Simulation summary

Calculations on In5As3S2O (No. 25) with PBEsol+D3(BJ) (remark: doubtful: it includes the strain energy of another functional's geometry) yield an energy of mixing ΔE_mix (reference states: In5As3S3 and In5As3O3, both in space group Pmm2) of -1.949 meV/atom.